We ran r2SCAN+rVV10 on the band of the O-H stretch of hydrogen-bonded OH bonded to Si (the higher in wavenumber of 2 such; one mode per cell) at the reacting site before the step O-H* + SiMe3(NC4H8) → O-SiMe2(NC4H8)* + CH4 on amorphous SiO2 with 4.1 OH per nm² (1.5 nm² cell) (remark: such values missed their lab check in r2SCAN+rVV10; one small patch, and a learned potential made the glass) and found that its harmonic vibrational frequency is 3607 cm⁻¹ and its harmonic wavenumber ν̃ of the deuterated analogue (D instead of H) is 2626 cm⁻¹.
We ran r2SCAN-D4//ωB97X-D3(BJ) on the gas-phase protolysis SiHCl3 + PH3 → PH2SiCl3 + H2 (remark: the same calculation in ωB97M-V missed its lab check on activation energies) and found that its activation enthalpy at 298 K relative to the separated reactants on the singlet surface is 205.3 kJ/mol.
When a single interstitial Ru atom in a-GeSe (q = 0, average of the lowest-energy sites of the cells) is calculated with r²SCAN (remark: not checked against measurements; a learned potential made the glass), the heat of solution relative to bulk Ru is -0.59 eV and the incorporation energy relative to an isolated Ru atom is -6.87 eV.
When an ordered monolayer of the thiol C11H25NS (R-SH → RS* + ½ H2, R = 11-aminoundecyl) on bare Cu(100) surface (3.94 molecules per square nanometre, with 1 in the computational cell) is calculated with BEEF-vdW on rev-vdW-DF2 geometries (remark: not checked against measurements), the bare-surface work function Φ0 is 4.77 eV.
We ran LDA on a bilayer of H-MoSeTe (Se-Mo-Te from the bottom) on H-MoSeTe (Te-Mo-Se from the bottom) in AbA BaB stacking (sites labeled bottom to top, uppercase for anions and lowercase for cations) (remark: not checked against measurements) and found that its calculated energy gap is 0.54 eV.
We ran r2SCAN+rVV10 on calcium and niobium co-doped tetragonal-phase ZrO₂ (P42/nmc), at 6.25% and 12.5% of cation sites, respectively (zero external stress, random alloy modelled by one Zr₂₆Nb₄Ca₂O₆₄ SQS) (remark: this method missed its lab check) and found that its total energy relative to the ferroelectric orthorhombic phase (Pca21) is 15.0 meV per formula unit.
When the tetragonal P42/nmc phase of HfO₂ with Al (3.12% of cation sites) and Sc (3.12% of cation sites), charge-balanced by vacancies on 1.56% of the O sublattice (zero external stress, random alloy modelled by one Hf₃₀AlScO₆₃ SQS) is calculated with PBEsol (remark: not checked against measurements; the tetragonal cell is distorted, and is tetragonal only on average), the average high-frequency dielectric constant ε∞ is 5.04.
We ran PBE0-D3(BJ)//ωB97X-D3(BJ) on the gas-phase protolysis SiCl4 + CH3C(O)OH → SiCl3OC(CH3)(O) + HCl and found that its enthalpy change from reactants to products at 298 K is 5.0 kJ/mol.
We ran r2SCAN ΔSCF on r2SCAN+rVV10 geometries on a surface Al atom (bonded to 3 N, and to Ru of the adsorbate; 0.3 Å above the adsorbate-free surface's top heavy atom) beside intact adsorbed Ru(EtCp)2 on bare AlN(10-10) (coverage 0.59 per nm²) (remark: its lab check passed, but had no case like this; partly dissociated, with a bond stretched by over 18%) and found that its ΔBE(Al 2p3/2) vs. the substrate peak is 0.17 eV, its initial-state component of the Al 2p3/2 binding energy shift with respect to the substrate line is 0.57 eV and its screening component of the substrate-referenced aluminum 2p3/2 binding-energy shift is -0.40 eV.
We ran r2SCAN+rVV10 on the etch step (*NH)2(*O)Si(OH) + HF(g) + NH3(g) → (*NH)(*O)SiF(OH) + *NH2 + NH3(g) (HF breaking the Si-N back bond, with NH3 as the proton's relay) on a-Si₂N₂O with coverages of 1.7 nm⁻² for NH₂, 3.4 nm⁻² for OH and 3.4 nm⁻² for NH (Si site with initial bond lengths Si-O 1.62, 1.66 Å and Si-N 1.70, 1.73 Å, breaking the 1.73 Å bond, 1.18 nm² cell) (remark: not checked against measurements; its edge-sharing tetrahedra may be unusually reactive; one patch of a glass that a learned potential made; one site of one small amorphous model; the surface is metastable, as it has a lower form) and found that its reaction energy ΔEr (free reactants → free products) is -1.29 eV, its reaction energy before product desorption (relative to isolated reactants) is -1.49 eV and its desorption energy E_des of the volatile product is 0.20 eV.
When a single V atom adsorbed on a free-standing 1H-MoS₂ monolayer containing one substitutional Re at one Mo site is calculated with HSE06+rVV10 on r2SCAN+rVV10 geometries (remark: not checked against measurements; a trap on the path costs more to leave; assumes that the spin changes freely), the permeation barrier across the sheet, referenced to the landing site is 1.09 eV.
We ran r²SCAN on Al substituting for Mo at the coincidence interface of tetragonal MoSi2(110) with O-terminated α-quartz SiO2(0001) (one solute atom per 1.59 nm², matched at 9:7 surface cells, rotated by 19°, SiO2 strained by 4.4% and 4%) (remark: not checked against measurements; an idealized interface, with no sites tried inside the SiO2; the partner has distorted; the conductor would break within itself first; the fracture surfaces are metastable; the bare oxygen-rich face may have a lower form) and found that its E_seg^FS, substitutional solute from bulk MoSi₂ to the MoSi₂ fracture surface (negative = bound) is -5.20 eV.
When the Al_Ga-V_Ga associate in hexagonal gallium nitride (net spin moment: 3 μB for charge 0, 2 μB for charge -1) is calculated with HSE06 (remark: the spin is unsure; such energies were too low in their lab check), the Eem^vert (e⁻ capture, initial q = 0) is 1.36 eV, the vertical optical transition energy for electron ionization at q = -1 is 2.31 eV, the vertical emission energy for radiative capture of a hole by the defect in charge state -1 is 0.91 eV and the vertical absorption energy for exciting a valence band electron to the defect at charge 0 is 1.85 eV.
We ran one-shot HSE06 on r2SCAN+rVV10 orbitals and geometries on a free-standing (0001) film of 4 cation layers cut from hexagonal (P-3m1) La2O3 (indexed on a 3.9 × 3.9 × 6.1 Å cell, 2×2 cell, with 1 × (O replaced by 2 F) on each face per 53 Å² cell) (remark: not checked against measurements; it may have no barrier to the lower form; only metastable; the k-mesh can miss a band edge) and found that its IE (higher-E_vac face) is 6.46 eV, its IP (surface with the lower vacuum level) is 6.39 eV, its electron affinity of the surface with the higher vacuum level is 1.32 eV, its electron affinity Eea of the termination with the lower vacuum energy is 1.25 eV and its calculated energy gap (counting any surface states) is 5.14 eV.
We ran TASK on r2SCAN geometries on cubic SrTiO3 (Pm-3m) with Sb on 3.7% of the Ti sites (6.2×10²⁰ cm⁻³) (periodic array of neutral dopants, at the undoped r2SCAN lattice, no spin-orbit coupling) (remark: the same calculation in HSE06 missed its lab check; forms that distort the whole host were lower) and found that its optical effective mass m*_opt from rigidly filling the undoped host's conduction band with as many electrons is 0.748 m_e and its bare plasma energy for the same number of electrons in the rigid bands of the undoped host is 1.07 eV.
We ran PBEsol on the band of the O-H stretch of OH bonded to Ga (4 modes per cell) at the reacting site before the step O-H* + SiMe3(NMe2) → O-SiMe3* + HNMe2 on GaAs(110) passivated with one OH group on every outermost Ga and one H atom on every outermost As (in-plane cell area of 1.4 nm²) (remark: not checked against measurements) and found that its integrated IR absorption intensity per cell, polarised along the surface normal is 40 km/mol.
We ran r2SCAN+rVV10 on perovskite-phase SrTiO₃ with Bi occupying 2 of the Sr sites and Sc occupying 2 of the Ti sites in 8 formula units (single SQS, fully relaxed, space group Cc, pseudocubic a ≤ b ≤ c) (remark: this method missed its lab check; the cell is polar, so this may be a frozen ferroelectric's response; omits the quantum motion that keeps real SrTiO3 non-polar) and found that its wavenumber of the soft transverse optical phonon polarised along a is 38 cm⁻¹, its soft TO mode frequency for E ∥ b is 279 cm⁻¹, its frequency of the c-polarised soft phonon is 279 cm⁻¹, its ratio of the soft-mode dielectric strength to the ionic permittivity along a is 0.26, its soft-mode share of the b-axis lattice permittivity is 0.12 and its soft-mode fraction of the ionic dielectric tensor component ε_ion,cc is 0.12.
When an ordered alloy with gallium at a site fraction x = 1/16 on the molybdenum sublattice of Mo (molybdenum) in Im3̄m (Mo₁₅Ga (Pm-3m), neutral cell, [100] uniaxial tension with lateral and shear stresses relaxed) is calculated with r²SCAN, the elastic strain energy per atom under a tensile strain of 1% is 1.7 meV per atom, the elastic strain energy per atom under a tensile strain of 2.5% is 10.0 meV per atom, the elastic strain energy per atom under a tensile strain of 5% is 37.7 meV per atom, the elastic strain energy per atom under a tensile strain of 7.5% is 79.3 meV per atom, the elastic strain energy per atom under a tensile strain of 10% is 131.1 meV per atom and the elastic strain energy per atom under a tensile strain of 12.5% is 188.5 meV per atom.
We ran r2SCAN-D4/SMD//B3LYP-D4 on the aqueous cleavage of the Si-N bond of Si(NH2)2(OH)-NHSiH3 (a cluster model of silicon nitride) by acid hydrolysis with H3O⁺ (6 further explicit waters, etchant at 1 mol/L, associative path) (remark: this method missed its lab check; in ωB97M-V/SMD it lies below a neighboring minimum, so is no barrier from that side) and found that its free energy of the third transition state (2 hydrogen transfers) relative to the isolated reactants at 25 °C is -33.7 kJ/mol and its ΔG_TS4 relative to the sum of the isolated reactants (transfer of 2 H, T = 25 °C) is -44.4 kJ/mol.
We ran r2SCAN+rVV10//rev-vdW-DF2 on the reaction ZrBr* + H* → Zr* + HBr* on Al-terminated D023-ZrAl3(110) (remark: the same calculation in rev-vdW-DF2 missed its lab check; a lower minimum lies just before the saddle; the top lies below the separated reactants or products) and found that its reaction barrier referenced to the separately adsorbed reactants is 2.76 eV.
When an In atom (with a share of the trapped electrons; neighbours O at 2.06, 2.09 and 2.13 Å; nearest metal Zn at 2.72 Å; 1.82 Å from the defect) at an O vacancy holding one H (charge -1; as H on metal; the missing O was bonded to 1 In and 2 Zn; nearest metals Zn at 1.6 Å, Zn at 1.8 Å, In at 1.8 Å, Zn at 2.8 Å and In at 2.9 Å) in amorphous indium gallium zinc oxide with an atomic ratio of In:Ga:Zn = 1:1:4 is calculated with LAK ΔSCF on r2SCAN geometries (remark: not checked against measurements; a learned potential made the glass; metals trap two of the electrons, and in HSE06 such forms are almost never as stable as charge +1; without the cell's charged background, about 0.2 eV higher per unit of positive charge), the ΔBE(In 3d) relative to the In mean in the defect-free film is -0.62 eV.
We ran r2SCAN+rVV10 on the etch step (*Ge)GeCl3 + HCl(g) → *GeH + GeCl4(g) (HCl breaking the last Ge-Ge back bond; once the site has reacted with 2 Cl2) on chlorine-passivated Si₀.₅Ge₀.₅(100)-2×1 surface with a single Cl bonded to every dimer atom (cleaving the 2.57 Å bond of the Ge initially bound to Cl (2.17, 2.17, 2.18 Å) and a second Ge (2.57 Å), 1.22 nm² slab cell) (remark: this method missed its lab check on barriers; includes the strain of a crowded layer; may include the relief of strain in an etched pit; one random arrangement of the alloy) and found that its reverse barrier height measured from the adsorbed product state is 2.27 eV.
When one N atom on free-standing monolayer h-BN, four-atom hole around one B (that B and its three neighbours removed) is calculated with RPBE-D3(0) on r2SCAN+rVV10 geometries (remark: barely checked against measurements), the E_ads at the preferred site (vs. isolated atom, > 0 if bound) is 6.03 eV, the deepest-site energy with respect to half a N₂ molecule is -1.00 eV and the energy of the most stable site referenced to the pristine-sheet adatom is -5.61 eV.
We ran rev-vdW-DF2 on the reaction Ru(EtCp)(dmpd)* → Ru(EtCp)* + dmpd* on Ru(10-15) precovered with 1.2 dmpd per nm² (1.69 nm² cell, dmpd: 2,4-dimethylpentadienyl) (remark: this method missed its lab check on clean surfaces' barriers) and found that its energy barrier for the surface reaction from the adsorbed initial state is 0.15 eV and its ETS − E(gas-phase reactant) is -2.02 eV.